r²SCAN run on FeCo8 (I4/mmm, #139) finished: atomic volume = 11 Å3/atom
HSE run on MgHgSn2P4 (I-4, #82) finished: atomic volume = 25 Å3/atom